Simulation summary

monoclinic hafnium dioxide, C_O-C_O associate, in its lowest form at each charge by HSE06 (remark: not checked against measurements) -> V_rel (q = +2, E_F = VBM) 3.6 Å3, relaxation volume ΔV_rel of the +2 charge state, Fermi energy at the conduction band edge 3.7 Å3, sensitivity of the defect formation energy to biaxial tensile strain in the (001) plane, charge state +2, electron chemical potential at the VBM -73 meV/%, strain sensitivity of the charged-state formation energy at the VBM, q = +2, uniaxial tensile stress along [100], signed per unit tensile strain -11 meV/%